Calculated properties

- triclinic NiRe$_{2}$O$_{8}$·4H$_{2}$O [P$\bar{1}$]: r2SCAN+U+rVV10 H 1s orbital occupancy per atom 0.3, occupied H 1s band center relative to the valence band maximum -6.94 eV
- orthorhombic Zr$_{2}$Rh$_{3}$Ir$_{3}$ intermetallic [Pmmm]: DFT-r2SCAN Zr 4d orbital occupancy per atom 3.0, mean energy of the filled zirconium 4d states measured from the Fermi level -3.05 eV, Rh 4d orbital occupancy per atom 8.2, mean energy of the filled rhodium 4d states measured from the Fermi level -2.68 eV, Ir 5d orbital occupancy per atom 7.9, mean energy of the filled iridium 5d states measured from the Fermi level -2.93 eV
- orthorhombic CoBi$_{2}$SbO$_{8}$ [Cmmm]: r2SCAN+U Sb 5s orbital occupancy per atom 0.7, mean energy of the filled antimony 5s states measured from the Fermi level -9.34 eV, Sb 5p orbital occupancy per atom 1.1, mean energy of the filled antimony 5p states measured from the Fermi level -6.02 eV, O 2p orbital occupancy per atom 5.0, mean energy of the filled oxygen 2p states measured from the Fermi level -3.93 eV
- Y6Pt2C [P21/c]: DFT-r2SCAN Y 4d orbital occupancy per atom 1.9, mean energy of the filled yttrium 4d states measured from the Fermi level -1.93 eV, Pt 5d orbital occupancy per atom 9.0, mean energy of the filled platinum 5d states measured from the Fermi level -3.61 eV, C 2p orbital occupancy per atom 3.4, mean energy of the filled carbon 2p states measured from the Fermi level -2.17 eV
- MgHfZr [I4mm]: DFT-r2SCAN Hf 5d orbital occupancy per atom 3.2, mean energy of the filled hafnium 5d states measured from the Fermi level -1.56 eV, Zr 4d orbital occupancy per atom 3.2, mean energy of the filled zirconium 4d states measured from the Fermi level -1.53 eV
- CaRh3SnSi [P-6m2]: DFT-r2SCAN Si 3p orbital occupancy per atom 2.7, mean energy of the filled silicon 3p states measured from the Fermi level -3.96 eV
- orthorhombic potassium perbromate (KBrO$_{4}$) [Pnma]: DFT-r2SCAN K 3p orbital occupancy per atom 6.0, occupied K 3p band center relative to the valence band maximum -10.23 eV, Br 4p orbital occupancy per atom 1.7, occupied Br 4p band center relative to the valence band maximum -5.91 eV, O 2p orbital occupancy per atom 4.8, occupied O 2p band center relative to the valence band maximum -1.78 eV
- orthorhombic scandium tungsten carbide Sc$_{3}$WC$_{3}$ [Cmcm]: DFT-r2SCAN Sc 3d orbital occupancy per atom 1.7, W 5d orbital occupancy per atom 4.7, C 2p orbital occupancy per atom 3.4, mean energy of the filled carbon 2p states measured from the Fermi level -2.79 eV
- La6CoIn2 [C2/m]: DFT-r2SCAN In 5s orbital occupancy per atom 1.2, mean energy of the filled indium 5s states measured from the Fermi level -4.94 eV, In 5p orbital occupancy per atom 2.3, mean energy of the filled indium 5p states measured from the Fermi level -0.96 eV
- tetragonal francium lithium manganese sulfide FrLiMnS$_{2}$ [I$\bar{4}$m2]: r2SCAN+rVV10 Mn 3d orbital occupancy per atom 5.4, occupied Mn 3d band center relative to the valence band maximum -2.34 eV, S 3p orbital occupancy per atom 5.2, occupied S 3p band center relative to the valence band maximum -2.33 eV
- orthorhombic Na$_{2}$YbMoO$_{8}$P [Ibca]: DFT-r2SCAN P 3p orbital occupancy per atom 1.0, occupied P 3p band center relative to the valence band maximum -5.11 eV, O 2p orbital occupancy per atom 4.9, occupied O 2p band center relative to the valence band maximum -2.31 eV
- cubic ZrTiMoPt intermetallic [F$\bar{4}$3m]: DFT-r2SCAN Pt 5d orbital occupancy per atom 8.8, mean energy of the filled platinum 5d states measured from the Fermi level -4.55 eV